rVV10 gives Y4AuZn2Al (space group R-3m) (remark: doubtful: it includes the strain energy of another functional's geometry) a formation enthalpy of -0.52 eV atom⁻¹. PBEsol gives Mg2ZnP2 (space group P3m1) a volume of 18.0 Å^3/atom.